* OH-terminated bixbyite Y2O3(111) with a bridging OH density of 3.1 nm⁻², surface O atom (bonded to 2 Y, and to Si of the adsorbate; 0.2 Å above the adsorbate-free surface's top heavy atom) beside the adsorbed product of the step O-H* + SiH3(NiPr2) → O-SiH3* + HNiPr2, surface concentration Γ = 0.52 nm⁻²: PBEsol ΔSCF on r2SCAN+rVV10 geometries (remark: its lab check passed, but had no case like this; the product may have lower forms) core-level O 1s binding energy (from the vacuum level of the adsorbate-free surface, calibrated to one measured line) 534.96 eV, core-level O 1s binding-energy shift (relative to the substrate's own line) 1.81 eV